Simulation summary

F-doped amorphous In-Zn-O (one F_O, In:Zn = 5:1), at the oxygen site whose three bonds to indium measured 2.06, 2.13 and 2.24 Å before defect formation / r²SCAN (remark: a learned potential made the glass; not checked against measurements; one site in one model) / Fermi level, counted upwards from the conduction band minimum, at which the ion takes two electrons and parts into a neutral O vacancy and a distant ion (charge +1): 1.01 eV
Cl_O in a-InGaZnO<sub>4</sub>, 3-fold O site, pre-defect distances 1.83/1.85 Å to Ga and 1.96 Å to Zn / HSE06 (relaxed in HSE06) (remark: a learned potential made the glass; not checked against measurements; one site in one model) / Fermi level, counted upwards from the conduction band minimum, at which the ion takes two electrons and parts into a neutral O vacancy and a distant ion (charge +1): 0.51 eV
F on O's site in amorphous In-Ga-Zn oxide (In:Ga:Zn = 1:4:1), at an O site originally bonded to Ga at 1.85 Å, Ga at 1.90 Å, Ga at 2.13 Å, Zn at 2.20 Å / HSE (remark: a learned potential made the glass; not checked against measurements; one site in one model) / Fermi level, counted upwards from the conduction band minimum, at which the ion takes two electrons and parts into a neutral O vacancy and a distant ion (charge +1): 0.46 eV
F on O's site in amorphous In-Ga-Zn oxide (In:Ga:Zn = 1:2:1), at an O site originally bonded to Ga at 1.84 Å, Ga at 1.87 Å, Zn at 2.33 Å / HSE (remark: a learned potential made the glass; not checked against measurements; one site in one model) / Fermi level, counted upwards from the conduction band minimum, at which the ion takes two electrons and parts into a neutral O vacancy and a distant ion (charge +1): 0.57 eV
F-doped amorphous In-Ga-O (one F_O, In:Ga = 1:5), on a fourfold-coordinated O site with Ga neighbors at 1.89, 1.93, 2.06 and 2.28 Å in the defect-free host / HISS (remark: a learned potential made the glass; not checked against measurements; one site in one model; includes a lasting rearrangement of the glass) / Fermi level, counted upwards from the conduction band minimum, at which the ion takes two electrons and parts into a neutral O vacancy and a distant ion (charge +1): 0.47 eV